1. O interstitial in an amorphous ZrO2 stack between TiN(001) electrodes with 5.2 nm⁻² excess O, 2.3 Å inside the electrode from interface 1, 8.6×10¹³ per cm²: LAK (remark: one site in one model; the defect moves or rebonds away from this site) charge state of the O atom by Bader charge partitioning -1.43 e
2. interstitial O in a stack of monoclinic HfO2(010) sandwiched between Pt(111) electrodes, 2.9 Å inside the electrode from interface 1, 9.4×10¹³ per cm²: GGA-PBEsol (remark: one site in one model) charge state of the O atom by Bader charge partitioning -0.78 e